## ZnGaInO4(11-20) surface in R3m, 5.0 Å thick film
PBEsol results
electron affinity (EA): 4.7 eV

## 3R-InCuO2, Au incorporated on the Cu sublattice, 1/7 substitution
r2SCAN results
substitution energy: 0.6 eV

## Ni9TiSb2 in P4/mmm, neutral Ni vacancy (site 3 of 4), calculated in a cell of 48 atoms
r2SCAN results
density of states within about 0.4 eV of the Fermi energy: 0.638 states/eV per atom

## InSb in P3m1, Au incorporated on the In sublattice, 1/18 substitution
r2SCAN results
remark: doubtful
substitution energy: 1.2 eV

## Hg2CdS3 in Cc
B1WC results
computed bandgap: 0.9 eV

## PtCo2(100) surface in Pnma, 10.3 Å thick film
HSE06 results
remark: doubtful: the cells may be in different spin or electronic states, so their differences needn't come from the stated change
E_vac − E_F: 4.5 eV

## In7HfPt12 in P3m1, middle one of the dopant pairs
r2SCAN results
remark: doubtful: the reference from which the result counts may be unsound
binding energy E_b of the defect pair (negative for attraction): -0.651 eV

## Ga2AlCu2NiZrSc2 in Amm2
r2SCAN results
remark: doubtful
shear modulus (VRH average): 51.73 GPa
VRH Young's modulus: 135.6 GPa
Poisson's ratio (Voigt–Reuss–Hill average): 0.311
speed of sound (longitudinal, polycrystalline): 5.544 km/s
polycrystalline shear wave velocity: 2.905 km/s
θ_D from the mean sound velocity: 383.5 K

## HfLa2O5 in Cmcm, neutral Hf vacancy, calculated in a cell of 48 atoms
r²SCAN0 results
remark: doubtful
computed largest energy gap near the Fermi level: 2.795 eV

## AuPtTi(110) surface in I4mm, 11.8 Å thick film
r2SCAN results
mean NN distance: 2.634 Å
z_max − z_min of the slab's atomic positions: 9.651 Å
minimum interatomic distance: 2.541 Å

## PtY2Si, film with its surfaces parallel to the (001) planes, film thickness ~7 Å, plane indexed on the ordered lattice, Lu replacing the outermost Y atoms
HSE06 results
E_vac − E_F: 2.8 eV

## CoPd3 in R-3m, (11-20) surface, 5.4 Å film
r2SCAN results
net magnetization: 0.8 μ_B/atom

## RuCoGa2 in Fm-3m, neutral Ga vacancy, 32-atom cell, from the pure elements
r²SCAN+rVV10 results
remark: doubtful
formation enthalpy: 3.1 eV

## Ba4Ni in Fdd2, neutral Ba vacancy (13-fold site), 30-atom cell, Ni-rich
vdW-DF2 results
remark: doubtful: it includes the strain energy of another functional's geometry
formation enthalpy: 0.9 eV

## AlCo2W(110) surface in P4/mmm, 5.7 Å thick film
LDA results
density of states within about 0.2 eV of the Fermi energy: 0.925 states/eV per atom

## La2NiTiO6 in P21/c
r²SCAN+rVV10 results
remark: doubtful
harmonic mean of the directional hole effective masses: 0.930 mₑ

## HfTe in P-6m2, neutral Hf self-interstitial, 36-atom supercell, Te-rich conditions
PBEsol results
formation enthalpy: 7.1 eV

## HgP2(100) surface in Pna2_1, 14.7 Å thick film
r2SCAN results
computed E_g (direct): 1.669 eV

## Ni2PO5 in Fddd, neutral H interstitial defect, calculated in a cell of 32 atoms
LDA results
density of states within about 0.4 eV of the Fermi energy: 0.324 states/eV per atom
spin polarisation near the Fermi level: 3.94 %
net μ_spin per cell: 0.395 μ_B
maximum local spin moment: 1.272 μ_B

## GaZn2BaP in I4mm, neutral P vacancy, calculated in a cell of 25 atoms
r2SCAN results
density of states within about 0.4 eV of the Fermi energy: 0.253 states/eV per atom

## YBa2O3F(100) surface in P4/nmm, 4.3 Å thick film
TM results
remark: doubtful: it includes the strain energy of another functional's geometry
specific surface energy: 0.7 J/m^2

## CrRu3 in P-6m2, (11-20) surface, 6.7 Å film
HSE06 results
E_vac − E_F: 4.4 eV

## Hg4Pd5 in I4/mmm
MACE-MPA-0 (machine-learned potential) results
elastic stiffness constant C44: 37.12 GPa
maximum phonon frequency at Γ (simulation cell): 159.2 cm⁻¹
Poisson's ratio (Voigt–Reuss–Hill average): 0.367
speed of sound (longitudinal, polycrystalline): 3.115 km/s
polycrystalline shear wave velocity: 1.429 km/s
θ_D from the mean sound velocity: 182.4 K

## BiTiHf in Pnma, neutral Bi on the Hf site, calculated in a cell of 24 atoms
HSE06 results
density of states within about 0.4 eV of the Fermi energy: 0.517 states/eV per atom